DFT results

Task: estimate the HSE06 result for Be on Si's site next to vanadium (V, which isn't a vacancy) on Si's site in 4H-SiC [P63mc] (4H polytype, charge -2, spin 1/2, on the hexagonal site of Si and the quasi-cubic site of Si, about Cs symmetry, nucleus: C with 3 Si at 1.86 to 1.87 Å and 1 V at 2.09 Å, 2.09 Å from the atom with the most spin).
Answer: isotropic ¹³C hyperfine coupling a -20.4 MHz, axial ¹³C hyperfine coupling b (A∥ = a + 2b) -0.87 MHz, net spin on the atom (in its Voronoi cell) -0.001 electrons, net s spin on the atom (in its PAW sphere) -0.003 electrons and net p spin on the atom (in its PAW sphere) -0.012 electrons